Calculated properties

HSE06 run on rubidium calcium chloride [R3c], neutral Rb vacancy defect, 30-atom cell, chemical potentials of the pure elements (remark: doubtful: it includes the strain energy of another functional's geometry) finished: formation energy E_f = 6.23 eV
r2SCAN+rVV10 run on osmium tetrabromide [Cmmm] finished: maximum site-projected spin moment = 1.397 Bohr magnetons
r²SCAN run on SbP₅(001) slab [P2₁/m], 16.3 Å thick layer finished: near-Fermi-level density of states (DOS, window half-width ≈ 0.2 eV) = 0.055 states/eV per atom
PBEsol run on NaPd3Ge2 [Imma], Pt substituting for Pd (site 2 of 2), 1 in 18 finished: substitutional energy = 0.01 eV
r²SCAN run on CsKRhF₆ [P3m1] finished: magnetization M = 0.11 μB/atom
rMS-RPBEl run on TaW₅Mo₆ [Immm], neutral W antisite on the Mo site (next to 2 Ta and 6 W), supercell of 24 atoms finished: near-Fermi-level density of states (DOS, window half-width ≈ 0.4 eV) = 0.472 states/eV per atom
PET-OMat-S (machine-learned potential) run on Mn₃CoSi [P2₁3] finished: frequency of the lowest Γ-point optical mode (negative values denote imaginary frequencies) = 44.56 cm-1
HSE06 run on AgAl₃As₂Te₂ [P4̄m2] finished: calculated electronic band gap = 1.57 eV
rev-vdW-DF2 run on HfNb₂CN₂(110) slab [I4mm], 8.9 Å thick layer finished: near-Fermi-level density of states (DOS, window half-width ≈ 0.2 eV) = 0.379 states/eV per atom
SevenNet-l3i5 (machine-learned potential) run on V10Mn [C2/m] finished: modulus of rigidity (Hill average) = 52.19 GPa, Hill-averaged Young's modulus = 142.8 GPa, Poisson's ratio from the Hill-averaged bulk and shear moduli = 0.368, polycrystalline longitudinal elastic wave velocity vl = 6.242 km s⁻¹, aggregate shear-wave velocity VS = 2.849 km s⁻¹, θD from elastic constants = 404.0 K
PBEsol run on platinum diselenide, Cl incorporated on the Se sublattice in a sheet, with 4.17% chlorine finished: workfunction = 4.53 eV
DD-RSH-CAM run on CaB2O4 [P1], neutral O vacancy (site 4 of 4), 28-atom cell finished: calculated width of the largest electronic gap close to EF = 7.244 eV, calculated HOMO-LUMO energy gap ΔEHL = 7.244 eV
r²SCAN run on BaGe₇As₁₂ [R3̄] finished: ρ = 5.225 g/cc, mean NN distance = 2.487 Å, a = 13.27 Å, c = 9.654 Å, As–neighbour distance averaged over the 3 closest atoms = 2.474 Å
sX-LDA run on CsBiSTe(112̄0) slab [R3m], 6.5 Å thick layer finished: calculated smallest direct gap = 1.547 eV
HSE06 run on YScPt₄Al₂ [P6̄m2], Ni incorporated on the Al sublattice, 1 out of 8 (remark: doubtful) finished: substitutional energy = 2.18 eV
r2SCAN+SOC run on Zr6AuGa [Pm-3] finished: near-Fermi-level density of states (DOS, window half-width ≈ 0.4 eV) = 0.854 states/eV per atom
PBEsol run on MgGaAlS3Se [P1] finished: CBM effective mass = 0.27 m_0
HSE06 run on NbPtCu, film, in (112̄0) orientation,, about 9 Å thick, with manganese in place of the outermost copper finished: workfunction = 4.67 eV
PBEsol run on Ir8Pd [I4/mmm], (100) surface, 8.1 Å film finished: E_surf = 3.36 J/m^2
LDA run on AgZnPO4 [I-4], (100) surface, 7.7 Å film finished: VBM depth below vacuum = 7.17 eV
HSE12s run on LaZrTe₃ [C2/m] finished: near-Fermi-level density of states (DOS, window half-width ≈ 0.2 eV) = 0.554 states/eV per atom
PBEsol run on LaAl₄ [Immm], Hf incorporated on the La sublattice, 1 out of 5 finished: near-Fermi-level density of states (DOS, window half-width ≈ 0.4 eV) = 0.510 states/eV per atom
DD-r2SCANH run on Te₂BiAsCl₂ [Cm] finished: calculated electronic band gap = 1.65 eV
DD-r2SCANH run on K₂YSbS₄ [P2/m], neutral Y antisite on the Sb site, supercell of 32 atoms finished: calculated width of the largest electronic gap close to EF = 3.059 eV, calculated HOMO-LUMO energy gap ΔEHL = 3.059 eV
PBEsol run on ZrPd₉Sb₂ [P4/mmm] finished: near-Fermi-level density of states (DOS, window half-width ≈ 0.4 eV) = 0.457 states/eV per atom
r2SCAN+SOC run on MoSi2-type Ti₂Pd, Re incorporated on the Pd sublattice, 1 out of 9 (remark: doubtful: it includes the strain energy of another functional's geometry) finished: substitutional energy = 0.53 eV
r2SCAN+rVV10 run on Mn₂CoS₅O [Cm] finished: O–neighbour distance averaged over the 3 closest atoms = 1.956 Å, S–neighbour distance averaged over the 3 closest atoms = 2.296 Å
HSE06 run on Mg₂Au₄AgZn [P4/mmm], In incorporated on the Mg sublattice (14-fold site), 1 out of 8 finished: substitutional energy = 0.70 eV
r²SCAN run on Ga₇AlN₅P₃ [P3m1] finished: near-Fermi-level density of states (DOS, window half-width ≈ 0.4 eV) = 0.041 states/eV per atom
HSE06 run on HfTi2N [Cmmm], (100) surface, 4.6 Å film finished: near-Fermi-level density of states (DOS, window half-width ≈ 0.2 eV) = 0.844 states/eV per atom
PBEsol run on LiBa₂PtO₆ [Fm3̄m], neutral Li vacancy defect, supercell of 40 atoms finished: near-Fermi-level density of states (DOS, window half-width ≈ 0.4 eV) = 0.729 states/eV per atom
PBEsol run on YSc₃Sb₄ [Cmmm] finished: average volume per atom = 25.5 Å³/atom